DFT results

Tl2AcSr in Fm-3m by r2SCAN => enthalpy of formation -0.50 eV per atom
ScRbS2 in R-3m by r2SCAN => shear modulus G 33 GPa, Young's modulus 81 GPa